DFT results

Ba3ZnO4 (Pnma), (010) surface by DFT-r2SCAN → surface energy σ 0.52 J/m²
lead indium hafnium oxide (Pb$_{7}$In$_{16}$HfO$_{40}$) (Fmm2), (1 0 1) facet by DFT-r2SCAN → surface energy σ 0.78 J/m²
YSb$_{15}$Br$_{48}$ (Cm), (0 0 1) facet by r2SCAN+rVV10 → surface energy σ 0.14 J/m²
AgZnGaS3 (Cm), (010) surface by r2SCAN+rVV10 → surface energy σ 0.55 J/m²